Compound	Case	Functional	Lowest Au–O(carboxyl) Wiberg bond index	Maximum Au–O(carboxyl) Wiberg bond index (WBI)	Wiberg index W_Au–OH	Au–O(water) Wiberg bond order
[Au(C₃H₂O₄)(OH)(H₂O)] dissolved in water	square planar, singlet, ligand bound by 2 carboxyl O; ligand, in any protonation state: malonate	ωB97M-V/SMD//B3LYP-D4 with no outer waters	0.36	0.48	0.53	0.30